Computed values

At the r2SCAN with HSE06 band edges level, gold substituting for indium (Au(In)) in Al7InN8 (Cm, #8) (an ordered alloy) (remark: a charge may not be stable) shows a highest thermodynamically stable charge state of 2 e.
At the hybrid DFT (HSE06) level, rhodium substituting for zinc (Rh(Zn)) in MgSe2Zn (P-4m2, #115) (an ordered alloy) shows a highest thermodynamically stable charge state of 1 e and a lowest thermodynamically stable charge state of -1 e.
At the DD-RSH-CAM level, platinum substituting for molybdenum (Pt(Mo)) in rhombohedral molybdenum disulfide shows a highest thermodynamically stable charge state of 0.00 e.
At the hybrid DFT (HSE06) level, copper substituting for gallium (Cu(Ga)) in Al3GaP4 (P-43m, #215) (an ordered alloy) (remark: a charge may not be stable; this method missed its lab check) shows a highest thermodynamically stable charge state of 1 e.
According to hybrid DFT (HSE06), cobalt in an interstitial position (Co(i)) in luzonite-type AlAs4Ga3 (an ordered alloy) (remark: a lower state may be missing; a further charge may be stable; this method missed its lab check) has a highest thermodynamically stable charge state of 1 e and a lowest thermodynamically stable charge state of 0.00 e.
According to r2SCAN with HSE06 band edges, K on Zn's site in Zn4SeS3 (P-43m) (an ordered alloy) (remark: a further charge may be stable; this method missed its lab check) has a highest thermodynamically stable charge state of 0.00 e and a lowest thermodynamically stable charge state of -1 e.
According to DD-RSH-CAM, Bi on Se's site in zinc-blende ZnSe (F-43m) (remark: a further charge may be stable; this method missed its lab check) has a highest thermodynamically stable charge state of 3 e and a lowest thermodynamically stable charge state of -1 e.
At the r2SCAN with HSE06 band edges level, silicon in an interstitial position (Si(i)) in ordered inverse spinel zinc orthostannate (P4122, #91) (remark: a lower state may be missing; the guest may have taken a host atom's site; a further charge may be stable) shows a highest thermodynamically stable charge state of 4 e.